DFT results

When interstitial O near the interface of SiO2 on the polar faces of 4H-SiC (0.6 Å into the amorphous SiO2 from interface 2, the C face, (000-1), of 4H-SiC against SiO2, bonded to 2 Si at charge 0, bonded to 2 Si at charge -2) is calculated with HISS (remark: one site in one model; includes a wider rearrangement of the stack; its rebonding leaves an atom further out short of a bond; the defect moves or rebonds away from this site; not converged with the cell's size; the same calculation in HSE06 missed its lab check), the E(0/-2) − E_V in terms of the 4H-SiC valence band edge is 3.18 eV.